Calculated properties

## Ruddlesden-Popper Sr4Ti3O10 supercell (2 f.u.) containing 2 K on the Sr sublattice and 2 Ta on the Ti sublattice, stress-free C2 structure, lowest-energy arrangement identified
r2SCAN+rVV10 results
remark: not checked against measurements; the Ruddlesden-Popper cell can't hold tilts that may lower it
avg. bond distance for Ta: 1.974 angstrom
d_min of Ta bonds: 1.884 angstrom
ECoN(Ta): 5.8
maximum displacement of tantalum atoms from their ideal sites: 0.14 angstrom
maximum displacement of oxygen atoms from their ideal sites: 0.33 angstrom